Calculated properties

With DFT (PBEsol), we obtain for a neutral Fe interstitial in Li2Fe2PAs (P4mm) (24-atom cell) a largest displacement magnitude among host-lattice atoms of 2.115 Å. With DFT (PBEsol), we obtain for a neutral H interstitial in GeSi3 (P1) (24-atom cell) a largest displacement magnitude among host-lattice atoms of 0.456 Å. With DFT (PBEsol), we obtain for a neutral native C interstitial in alpha-Ta₂C (biaxial ε∥ = -1.5% on (0001), 27 atoms/cell) a largest displacement magnitude among host-lattice atoms of 0.149 Å. Calculations on a neutral native N interstitial in TaWN₂ (P6̄m2, #187) (36-atom simulation cell) with DFT (PBEsol) yield a largest displacement magnitude among host-lattice atoms of 0.673 Å.